DFT results

Compound & Symmetry & System & Functional & Remark & Result \\
\hline
tetragonal SnCd3Te4 & I-42m, #121 & - & DFT-LDA & doubtful: the cell is unstable against strain in DFT & C11 47.78 GPa; C12 38.88 GPa; C13 38.10 GPa; C33 49.05 GPa; C44 -15.06 GPa \\
K4STe & R-3m & - & PET-OMat-S (machine-learned potential) & without LO-TO splitting & highest optical phonon frequency at Γ 167 1/cm \\
La2YCu3O6 & C2/m & - & HSE06 hybrid DFT & - & theoretical band gap 3.81 eV \\
tetragonal BaAgZnAs2 & I-4m2, #119 & - & MS-B86bl & - & mean density of states in a window of roughly ±0.2 eV centred on EF 0.373 states/eV per atom \\
tetragonal InPO4 & I41/amd, #141 & - & r2SCAN meta-GGA & - & hole effective mass (harmonic mean over directions) 4.296 m0; polycrystalline shear modulus in the Voigt-Reuss-Hill approximation 68.33 GPa; Young's modulus (Voigt–Reuss–Hill average) 179.8 GPa; C11 262.6 GPa; C12 43.87 GPa; C13 133.8 GPa \\
tetragonal Mg2Pb2SeTe3 & P-4m2, #115 & - & PET-OMat-S (machine-learned potential) & without LO-TO splitting & highest optical phonon frequency at Γ 253 1/cm \\
tetragonal NbIrCo2 & P4/mmm, #123 & (110) biaxial strain, ε = -1.6% & N12 & - & cell volume per atom 12.5 Å³ per atom \\
tetragonal RhAgCu4 & P4/mmm, #123 & - & PET-OMAD-S (machine-learned potential) & - & K0 160 GPa \\
monoclinic InGa2AlN2Sb2 & Pm, #6 & - & HSE06 hybrid DFT & - & formation energy per atom -0.04 eV/atom \\
rhombohedral Na2LiInCl6 & R3, #146 & - & PET-MAD-S 1.6 (machine-learned potential) & - & K0 16 GPa \\
cubic CrNi5 & F-43m, #216 & - & rMS-RPBEl & not the ground state & cell volume per atom 11.6 Å³ per atom \\
orthorhombic MgMnPt2 & Pmmm, #47 & at 3 GPa & r2SCAN meta-GGA & - & lattice parameter a 3.494 Å; lattice constant b 4.128 Å; cell parameter along the c axis 4.129 Å; calculated density 13.09 g cm⁻³; avg. NN distance rNN 2.704 Å; distance from platinum to the closest atom in its first coordination shell 2.704 Å \\
rhombohedral NiWF6 & R-3, #148 & - & r2SCAN meta-GGA & - & K0 37 GPa \\
trigonal Re3S3Se2Te & P3m1, #156 & - & r²SCAN+D3(BJ) & - & magnetic moment per atom 0.17 μB/atom \\
Sc2PdAu & P4/mmm & - & r2SCAN meta-GGA & - & formation energy per atom -0.90 eV/atom \\
tetragonal MgZrRuAu & P4mm, #99 & - & PET-OMat-S (machine-learned potential) & - & cell volume per atom 17.8 Å³ per atom \\
rhombohedral CsK2BiF6 & R3, #146 & at 1.5 GPa & CAM-B3LYP & - & theoretical band gap 9.21 eV \\
monoclinic AgAu3Br3I & Cm, #8 & - & HSE06 hybrid DFT & without LO-TO splitting & highest optical phonon frequency at Γ 231 1/cm \\
tetragonal NiRh4Al5 & P4/m, #83 & - & MACE-MPA-0 (machine-learned potential) & doubtful: the cell is unstable against strain in DFT & C44 113.8 GPa; VRH Poisson's ratio 0.291; isotropic aggregate VP 6.493 km/s; isotropic aggregate VS 3.527 km/s; Debye temperature (elastic) 494.9 K \\
orthorhombic KInS & Pnma, #62 & - & GGA-PBEsol & - & mean density of states in a window of roughly ±0.4 eV centred on EF 0.219 states/eV per atom; polycrystalline shear modulus in the Voigt-Reuss-Hill approximation 11.23 GPa; Young's modulus (Voigt–Reuss–Hill average) 30.14 GPa; VRH Poisson's ratio 0.342; isotropic aggregate VP 3.478 km/s; isotropic aggregate VS 1.703 km/s \\
Sr2PtO4 & Cmmm & on the lattice of Ca2PtO4 & evGW0@r²SCAN & - & theoretical min. direct gap 3.646 eV \\
trigonal SrZnCdF6 & P312, #149 & (0001)-plane biaxial strain: +2%, cell clamped out of plane & mBEEF & - & strain energy Es 6.303 meV per atom; average in-plane normal stress (+ tensile, − compressive) 3.148 GPa \\
rhombohedral Mg2BiS & R-3m, #166 & - & AM05 & - & K0 53 GPa \\
orthorhombic Sr4SbCl5 & Immm, #71 & - & evGW@r²SCAN & - & theoretical min. direct gap 3.264 eV \\